Computed values

Task: estimate the PET-OMat-S (machine-learned potential) result for BiSbSSeTe (Pm, no. 6) (remark: doubtful: it includes the strain energy of another functional's geometry).
Answer: E_mix (ref. Sb2SSeTe and Bi2SSeTe, both P21/m) -1.038 meV/atom